First-principles data

Compound  Symmetry  Case  Theory  Remark  Result
Na1 Nb1 O6 Sn1 Sr1  F-43m  -  HSEsol  without LO-TO splitting  highest phonon wavenumber at q = 0 (without LO–TO splitting) 926 cm-1
Fe1 Ga1 Mn1 O4  Imma  -  r2SCAN+U  -  calculated minimum direct energy gap 0.70 eV
Fe8 Mg1 Ta3  P3m1  -  DFT-r2SCAN  -  net magnetization 1.28 μB per atom
Ir1 Mg1 O4  P21/c  -  r2SCAN+DMFT at 600 K with no U on the anions  -  optical spectral weight ratio SW_DMFT/SW_band (0.5 eV cutoff) 96 %; daylight transmittance at a film thickness of 10 nm from dynamical mean-field theory 44.7 %; DMFT solar absorptance of a flat metal surface 59 %; DMFT absorption coefficient at 633 nm 36.6 per μm; R(633 nm) from DMFT 38 %; Eg from paramagnetic DMFT optics 0.0 eV
Cu1 Gd1 O8 W2  P-1  -  r2SCAN+U  without scattering by spins  r2SCAN+U phonon thermal conductivity in the a direction at room temperature from Boltzmann transport theory 1.06 W/m·K; b-axis lattice thermal conductivity κl at room temperature from Boltzmann transport theory at the r²SCAN+U level 1.24 W/m·K; lattice thermal conductivity along the c axis at room temperature (BTE, r2SCAN+U) 1.12 W/m·K; r2SCAN+U Boltzmann-transport lattice thermal conductivity κl along the highest-κ direction at room temperature 1.29 W/m·K; average lattice thermal conductivity of the isotopically pure crystal at room temperature (BTE, r2SCAN+U) 1.15 W/m·K
K3Cu3P2  R-3m  -  r2SCAN+rVV10  -  ΔHf -0.40 eV/atom
AlTi3N2 MAX phase  -  -  r2SCAN, from the Fermi surface  -  directionally averaged Drude plasma energy 2.69 eV
As3 Pd2 Sr3  Cmcm  (041) surface plane  DFT-r2SCAN  -  work function Φ 2.76 eV